| formula | case | theory | remark | quadrupole coupling C_Q of ⁷¹Ga [MHz] | field-gradient asymmetry η |
|---|---|---|---|---|---|
| amorphous InGaZnO4 with a low mass density of 4.75 g cm⁻³ | Ga atom (bonded to 4 O at 1.81 to 1.91 Å) (the lower in coupling of 2 such), undefected host, quenched structure no. 2 | r2SCAN meta-GGA | such values missed their lab check; a learned potential made the glass | -13.7 | 0.82 |